Calculated properties

amorphous InGaZnO$_4$ quenched at 270 K/ps, O atom (bonded to 2 Ga and 1 Zn; 3.57 Å from the defect) at an O vacancy (charge 0; the missing O was bonded to 1 Ga and 2 Zn; nearest metals Ga at 1.5 Å, Zn at 1.7 Å, Zn at 1.9 Å, Ga at 2.7 Å and Ga at 2.7 Å); r2SCAN (remark: not checked against measurements; a learned potential made the glass; includes a lasting rearrangement of the glass; with the core hole its sign may differ); O 1s BE shift (initial state only) vs. mean O BE of the defect-free film: 0.00 eV; initial-state O 1s core-level binding energy shift relative to the same atom in the defect-free structure: 0.01 eV